{"compound": "Cd3Cs2I8", "space_group": "No. 8", "method": "r2SCAN+rVV10", "mean Bader charge (Cs) [e]": 0.84, "mean Bader charge (Cd) [e]": 0.80, "mean Bader charge (I) [e]": -0.51}
{"compound": "ReFrF8", "space_group": "No. 129", "method": "r²SCAN", "mean Bader charge (Fr) [e]": 0.99, "mean Bader charge (Re) [e]": 3.54, "mean Bader charge (F) [e]": -0.57}
{"compound": "C12H11Fe2NO8S2", "space_group": "No. 2", "method": "r2SCAN+rVV10", "mean Bader charge (N) [e]": -1.23, "mean Bader charge (H) [e]": 0.07, "mean Bader charge (Fe) [e]": 0.80, "mean Bader charge (C) [e]": 0.76, "mean Bader charge (O) [e]": -1.20, "mean Bader charge (S) [e]": -0.33}
{"compound": "Cr3AlCa6Si6O24", "space_group": "No. 15", "method": "r2SCAN+U", "mean Bader charge (Ca) [e]": 1.61, "mean Bader charge (Al) [e]": 2.61, "mean Bader charge (Cr) [e]": 1.93, "mean Bader charge (Si) [e]": 3.30, "mean Bader charge (O) [e]": -1.58}